Calculated properties

TiTaFeCo (space group F-43m) by DFT-LDA (remark: doubtful) => atomic volume 13 A^3/atom
AuCuO (gold copper oxide) (space group P21/m, no. 11), -0.5% biaxial strain parallel to (100) by HSEsol => calculated electronic band gap 1.4 eV
Rh-Cu-Ag compound Rh3Cu2Ag2 (space group I4mm, no. 107) by r²SCAN+D3(BJ)-ATM (remark: doubtful: it includes the strain energy of another functional's geometry) => relative energy E_rel (reference: Cmcm ordering) -23.70 meV atom⁻¹
EuCu2Si2 (europium copper silicide) (space group I4/mmm, no. 139), under 16 GPa by AM05 => density of states N(E) averaged over approximately E_F ± 0.2 eV 0.944 states/eV per atom, DOS spin polarization near E_F 69.79 %, maximum atom-resolved spin moment 6.440 μB